First-principles data

Formula  Case  Theory  Remark  Result
polar orthorhombic (Pca21) Hf0.5Zr0.5O2 with La on 6.25% of the cation sites, Ge on 3.12% of the cation sites and compensating vacancies on 1.56% of the O sites  stress-free, one quasi-random Zr15Hf14La2GeO63 cell, uniform polarization reversal with oxygen crossing the cation planes, through Pbcm  DFT (r2SCAN)  not checked against measurements  ferroelectric switching barrier 149.1 meV per formula unit; energy of the switched state referenced to the as-built state, dopants staying on the same sites 34.6 meV per formula unit; spontaneous polarization Ps (half the switched charge along c) 70.6 μC cm⁻²
orthorhombic Pca2_1 ZrO2 with La and Ge on 6.25% and 3.12% of the cation sites and compensating V_O on 1.56% of the O sites  zero stress, single Zr29La2GeO63 SQS, homogeneous polarization switching via Pbcm, O ions crossing the cation planes  DFT-PBEsol  not checked against measurements  ferroelectric switching barrier 126.5 meV per formula unit; energy of the switched state referenced to the as-built state, dopants staying on the same sites 11.4 meV per formula unit; spontaneous polarization Ps (half the switched charge along c) 72.2 μC cm⁻²
wurtzite AlN with 33.3% Er on the cation sublattice  no applied stress, one quasirandom Al32Er16N48 supercell, lowest-energy route found for polarity inversion of 48 f.u., path unconstrained  DFT (LDA)  not checked against measurements  ferroelectric switching barrier 45.9 meV per formula unit
polar o-Hf0.5Zr0.5O2 with 6.25% of the cations replaced by Ni and 3.12% of the O sites left vacant as compensation  mechanically free, single SQS configuration Hf15Zr15Ni2O62, uniform polarization flip, spacer layers turn polar and polar layers turn into spacers  HSE06 on r2SCAN+rVV10 geometries  not checked against measurements  ferroelectric switching barrier 52.6 meV per formula unit
wurtzite AlN with 25% Zn and 25% Hf on the cation sublattice  stress-free, single Al24Zn12Hf12N48 special quasirandom structure, collective polarization reversal through the hexagonal-BN-like intermediate  r2SCAN+rVV10  not checked against measurements  ferroelectric switching barrier 115.6 meV per formula unit; energy of the switched state referenced to the as-built state, dopants staying on the same sites -7.0 meV per formula unit; spontaneous polarization Ps (half the switched charge along c) 110.7 μC cm⁻²
polar o-HfO2 with 6.25% of the cations replaced by Al and 1.56% of the O sites left vacant as compensation  (111) layer under equibiaxial strain of +1%, one Hf30Al2O63 special quasi-random cell, domain-wall-free switching through Pbcm with oxygen displaced across the cation layers  HSE06 on r2SCAN+rVV10 geometries  not checked against measurements  ferroelectric switching barrier 193.0 meV per formula unit
wurtzite AlN with 16.7% In on the cation sublattice  uniform switching path through layered-hexagonal, (0001) film, ε_biax = -3%, one quasirandom Al40In8N48 cell  r2SCAN+rVV10  not checked against measurements  ferroelectric switching barrier 723.4 meV per formula unit; energy of the switched state referenced to the as-built state, dopants staying on the same sites 0.5 meV per formula unit; spontaneous polarization Ps (half the switched charge along c) 144.9 μC cm⁻²
polar o-HfO2 with 6.25% of the cations replaced by Ce  ε = -1% (biaxial), (111) film, Hf30Ce2O64 SQS supercell, uniform P reversal along the tetragonal-mediated path  DFT-PBEsol  not checked against measurements  ferroelectric switching barrier 67.4 meV per formula unit; energy of the switched state referenced to the as-built state, dopants staying on the same sites 5.6 meV per formula unit; spontaneous polarization Ps (half the switched charge along c) 53.7 μC cm⁻²
wurtzite-type AlN substituted with zinc on 6.25% of the cation sites and compensating nitrogen vacancies on 2.08% of the nitrogen sites  no applied stress, one quasirandom Al45Zn3N47 supercell, lowest-energy route found for polarity inversion of 48 f.u., path unconstrained  DFT-PBEsol  not checked against measurements  ferroelectric switching barrier 81.4 meV per formula unit
polar orthorhombic (Pca21) ZrO2 with Y on 6.25% of the cation sites and compensating vacancies on 1.56% of the O sites  (111) film at -2% biaxial strain, one quasi-random Zr30Y2O63 cell, uniform polarization reversal through the tetragonal structure  DFT (r2SCAN)  not checked against measurements  ferroelectric switching barrier 27.6 meV per formula unit; energy of the switched state referenced to the as-built state, dopants staying on the same sites 15.8 meV per formula unit; spontaneous polarization Ps (half the switched charge along c) 48.8 μC cm⁻²
polar orthorhombic (Pca21) ZrO2 with Al on 3.12% of the cation sites and Ta on 3.12% of the cation sites  stress-free, one quasi-random Zr30AlTaO64 cell, uniform polarization reversal through the tetragonal structure  HSE06 on r2SCAN+rVV10 geometries  not checked against measurements  ferroelectric switching barrier 28.7 meV per formula unit
polar Pca2₁ phase of ZrO2 with 12.5 cat.% Gd and 12.5 cat.% Nb  no applied stress, one quasirandom Zr24Gd4Nb4O64 supercell, lowest-energy route found for polarity inversion of 32 f.u., path unconstrained  DFT (r2SCAN)  not checked against measurements; the saddle is unconfirmed  ferroelectric switching barrier 4.1 meV per formula unit